{"formula": "reconstructed amorphous Al₂O₃ with OH, plus 5.4 HCl per nm²", "case": "recoil ejection of AlCl3 from the surface, single trajectory, recoil energy 5.273 eV, whole AlCl₃ group kicked along the outward surface normal, 1 Al–O bond to the surface, group's Al atom 1.57 Å below the topmost atom, 1.11 nm² cell, 0 K", "xc": "r2SCAN molecular dynamics", "remark": "may be off, as the trajectory didn't conserve energy well; a learned potential made the glass", "highest force resisting detachment of AlCl₃ from the surface [eV/Å]": 3.16, "upward displacement of the AlCl₃ at maximum restoring force [Å]": 0.890, "polar emission angle of AlCl₃ on clearing the surface [degrees]": 43, "E_trans,∥(AlCl₃) on clearing the surface [eV]": 0.12, "internal (rotational + vibrational) kinetic energy of the ejected AlCl₃ as it comes clear [eV]": 0.64, "kinetic energy Ek of the slab as the AlCl₃ comes free of the surface [eV]": 0.96}